When a Ga atom (neighbours O at 1.79, 1.83, 1.83 and 1.89 Å; nearest metal Ga at 3.08 Å; 3.79 Å from the defect) at interstitial H (charge +1; as a hydroxyl; nearest metals Ga at 2.4 Å, Zn at 2.5 Å, In at 2.7 Å, Ga at 2.8 Å and In at 3.1 Å) in InGaZnO4 in the amorphous state is calculated with HSE06 on r2SCAN geometries (remark: such values missed their lab check; a learned potential made the glass; the sign means little, as η is near 1), the ⁷¹Ga quadrupolar coupling constant C_Q is -21.6 MHz and the EFG asymmetry parameter η is 0.92.